Within DFT-r2SCAN, La<sub>2</sub>Mo<sub>3</sub>O<sub>12</sub> (C2/c) is found to have a mean phonon frequency (La) of 127 cm-1, a mean phonon frequency (Mo) of 284 cm-1 and a mean phonon frequency (O) of 427 cm-1.

CrIr<sub>3</sub> (Pm-3m) was studied in DFT-r2SCAN, where its rms displacement along one axis at 0 K (Cr) equals 0.038 Å and its rms displacement along one axis at 0 K (Ir) equals 0.025 Å.

YAgSb<sub>2</sub> (P4/nmm) was studied in DFT-r2SCAN, where its resistivity at 300 K equals 24 μΩ cm.

Within DFT-r2SCAN, InGaS3 (Cmc21) is found to have a refractive indices for light polarised (along a) of 2.517, a refractive indices for light polarised (along b) of 2.246 and a refractive indices for light polarised (along c) of 2.541.

CrPTe (P2<sub>1</sub>3) was studied in r²SCAN and PBEsol+U, where its largest longitudinal e equals 0.04 C/m², its largest longitudinal d equals 0.3 pC/N, its largest shear d equals 0.6 pC/N, its size of hydrostatic d equals 0.0 pC/N, its largest longitudinal g equals 1.9 mV m/N and its largest thickness coupling k2 equals 0.0 %.

Electron carriers in Si<sub>7</sub>C (P-43m) was studied in HSE06 with spin–orbit coupling, where its Seebeck coefficient at 900 K (doping 1e+18 per cm³) equals 16 μV/K, its Seebeck coefficient at 900 K (doping 1e+19 per cm³) equals -76 μV/K and its Seebeck coefficient at 900 K (doping 1e+20 per cm³) equals -125 μV/K.

Within r²SCAN+U, Co<sub>3</sub>Cr<sub>4</sub>(PO<sub>4</sub>)<sub>6</sub> (P-1) (at T = 300 K) is found to have a frequency below which heat is carried (50%) of 72 cm-1 and a frequency below which heat is carried (90%) of 193 cm-1.

ZnAl<sub>2</sub>Se<sub>4</sub> (I-4) (at T = 300 K) was studied in DFT-r2SCAN, where its frequency below which heat is carried (50%) equals 44 cm-1 and its frequency below which heat is carried (90%) equals 79 cm-1.

Np(P<sub>2</sub>S<sub>6</sub>)<sub>2</sub> (I4<sub>1</sub>/a) was studied in DFT-r2SCAN, where its mean phonon frequency (Np) equals 91 cm-1, its mean phonon frequency (P) equals 398 cm-1 and its mean phonon frequency (S) equals 242 cm-1.

Within r²SCAN+U, LuV<sub>2</sub>O<sub>6</sub> (P-1) is found to have a rms displacement at 298 K (O, a) of 0.084 Å, a rms displacement at 298 K (O, b) of 0.085 Å and a rms displacement at 298 K (O, c) of 0.083 Å.

Within r²SCAN with spin–orbit coupling, RbSb2 (C2/m) (remark: The undoped crystal's own electrons and holes change the coefficient by 10 μV/K or more up to 10¹⁸ per cm³ at 600 K and up to 10¹⁹ at 900 K, and the second set's often at heavier doping and lower temperature too. Those values, of which some even have their sign reversed, hang on the gap, and on giving electrons and holes the same relaxation time. r2SCAN usually makes a gap too narrow. HSE06 gives these bands a gap of 0.83 eV) is found to have a undoped Seebeck coefficient (best conducting, 300 K) of -896 μV/K, a undoped Seebeck coefficient (best conducting, 600 K) of -504 μV/K, a undoped Seebeck coefficient (best conducting, 900 K) of -375 μV/K, a undoped Seebeck coefficient (second, 300 K) of 52 μV/K, a undoped Seebeck coefficient (second, 600 K) of 133 μV/K and a undoped Seebeck coefficient (second, 900 K) of 138 μV/K.

CaNi<sub>2</sub>O<sub>4</sub> (C2/c) was studied in r²SCAN+U (remark: without LO-TO splitting), where its top optical phonon equals 672 cm⁻¹.